Simulation summary

## β-Si₃N₄ (P6₃/m, no. 176), Vac_Si–Oᵢ, charge +3, spin 1/2, about C1 symmetry, nucleus: N with 1 N at 1.35 Å and 2 Si at 1.79 to 1.89 Å, 1.35 Å from the atom with the most spin
hybrid DFT (HSE06) results
¹⁴N principal hyperfine coupling constant (smallest in magnitude): -4.82 MHz
nitrogen-14 hyperfine interaction tensor eigenvalue with the middle absolute value: -5.27 MHz
largest-magnitude principal value of the ¹⁴N hyperfine tensor: 35.4 MHz
core-polarization correction to the ¹⁴N Fermi-contact hyperfine coupling: -12.6 MHz

## wurtzite AlN, point defect Cl_N, charge -1, spin 1/2, about Cs symmetry, nucleus: N with 4 Al at 1.88 to 1.99 Å, 1.99 Å from the atom with the most spin, mean of 2 alike
hybrid DFT (HSE06) results
¹⁴N principal hyperfine coupling constant (smallest in magnitude): 12.4 MHz
nitrogen-14 hyperfine interaction tensor eigenvalue with the middle absolute value: 12.4 MHz
largest-magnitude principal value of the ¹⁴N hyperfine tensor: 15.5 MHz
core-polarization correction to the ¹⁴N Fermi-contact hyperfine coupling: -0.68 MHz

## hexagonal BN, Vac_B–Hᵢ, at the measured lattice, charge -1, spin 1/2, about C2v symmetry, nucleus: N with 3 B at 1.43 to 1.47 Å, 2.45 Å from the atom with the most spin, mean of 2 alike
hybrid DFT (HSE06) results
¹⁴N principal hyperfine coupling constant (smallest in magnitude): 5.79 MHz
nitrogen-14 hyperfine interaction tensor eigenvalue with the middle absolute value: 5.83 MHz
largest-magnitude principal value of the ¹⁴N hyperfine tensor: 9.73 MHz
core-polarization correction to the ¹⁴N Fermi-contact hyperfine coupling: -1.10 MHz

## wurtzite GaN (P63mc), Ti on Ga's site, charge 0, spin 1/2, about Cs symmetry, nucleus: N with 3 Ga at 1.94 Å and 1 Ti at 2.04 Å, 2.04 Å from the atom with the most spin
hybrid DFT (HSE06) results
¹⁴N principal hyperfine coupling constant (smallest in magnitude): -2.10 MHz
nitrogen-14 hyperfine interaction tensor eigenvalue with the middle absolute value: -4.28 MHz
largest-magnitude principal value of the ¹⁴N hyperfine tensor: -4.77 MHz
core-polarization correction to the ¹⁴N Fermi-contact hyperfine coupling: 0.10 MHz